Computed values

With r²SCAN+rVV10, we obtain for the reaction O-H* + Hf(OtBu)4 → O-Hf(OtBu)3* + tBuOH (Hf(OtBu)4 = tetrakis(tert-butoxo)hafnium) on amorphous Si2N2O with 1.7 NH2, 3.4 OH and 3.4 NH per nm² (1.18 nm² cell) (remark: crowded by its periodic images; one patch of a glass that a learned potential made; the slab has a lower form) a H-O distance at the transition state (a bond that the reaction forms) of 1.22 Å, a Hf-O distance at the transition state (a bond that the reaction forms) of 2.32 Å, a O-H distance at the transition state (a bond that the reaction breaks) of 1.20 Å, a Hf-O distance at the transition state (a bond that the reaction breaks) of 2.14 Å, a lower bound on the transition state's imaginary frequency of 708 cm-1 and a zero-point correction to the transition-state energy (relative to the separated reactants) of 0.01 eV.
With r²SCAN+rVV10, we obtain for the reaction MoOF3* + H2 → MoHF3(OH)* on wurtzite CoO(0001) with 5.7 bridging OH per nm² (a model of cobalt's native oxide), carrying the product of MoOF4 → MoOF3* + F* (1.40 nm² cell) (remark: the precursor's own reaction is doubtful) a H-O distance at the transition state (a bond that the reaction forms) of 1.23 Å, a Mo-H distance at the transition state (a bond that the reaction forms) of 1.96 Å, a H-H distance at the transition state (a bond that the reaction breaks) of 1.03 Å and a lower bound on the transition state's imaginary frequency of 1392 cm-1.
Calculations on the reaction Ru(chd)(CO)3 → C9H7O3Ru* + H* (by C-H scission; Ru(chd)(CO)3 = tricarbonyl(1,3-cyclohexadiene)ruthenium) on amorphous RuO2 film on Ru(0001) bearing 3.8 OH/nm² (model of the native oxide on Ru) (lateral cell area: 1.57 nm²) with r²SCAN+rVV10 (remark: one patch of a glass that a learned potential made) yield a H-O distance at the transition state (a bond that the reaction forms) of 1.29 Å, a C-H distance at the transition state (a bond that the reaction breaks) of 1.33 Å and a lower bound on the transition state's imaginary frequency of 1573 cm-1.
With r²SCAN+rVV10, we obtain for the reaction C8H11O3Si* + H* → C8H12O3Si at a full inhibitor layer of trimethoxy(phenyl)silane (bound by SiPh(OMe)3 + H* → SiC8H11O2* + CH4O; 1.8 per nm²) on amorphous Al2O3 with 7.2×10¹⁴ OH/cm² (lateral cell area: 1.11 nm²) (remark: one patch of a glass that a learned potential made; the slab has a lower form) a H-O distance at the transition state (a bond that the reaction forms) of 1.10 Å, a O-H distance at the transition state (a bond that the reaction breaks) of 1.36 Å, a O-Al distance at the transition state (a bond that the reaction breaks) of 2.03 Å, a lower bound on the transition state's imaginary frequency of 228 cm-1 and a zero-point correction to the activation barrier of -0.09 eV.
Calculations on the reaction Ru(EtCp)* + H2 → RuH(EtCp)* + H* (with that H on an atom that held the fragment) on Cu2O(100) with 5.6 bridging OH per nm² (a model of copper's native oxide), carrying the product of O-H* + Ru(EtCp)(NC4H4) → O-Ru(EtCp)* + pyrrole (lateral cell area: 1.43 nm²) with r²SCAN+rVV10 (remark: the precursor's own reaction is doubtful) yield a H-O distance at the transition state (a bond that the reaction forms) of 1.24 Å, a Ru-H distance at the transition state (a bond that the reaction forms) of 1.77 Å, a H-H distance at the transition state (a bond that the reaction breaks) of 1.07 Å and a lower bound on the transition state's imaginary frequency of 1192 cm-1.
With r²SCAN+rVV10, we obtain for the reaction O-H* + RuO4 → O-RuO3(OH)* on hydroxyl-covered (-111) face of monoclinic-phase HfO2 with 2.3 singly coordinated and 2.3 bridging OH species per nm² (lateral cell area: 1.31 nm²) (remark: the reference surface relaxed to a lower form; the surface rearranged as it relaxed) a H-O distance at the transition state (a bond that the reaction forms) of 1.24 Å, a Ru-O distance at the transition state (a bond that the reaction forms) of 2.02 Å, a O-H distance at the transition state (a bond that the reaction breaks) of 1.21 Å, a lower bound on the transition state's imaginary frequency of 1385 cm-1 and a zero-point correction to the transition-state energy (relative to the separated reactants) of -0.08 eV.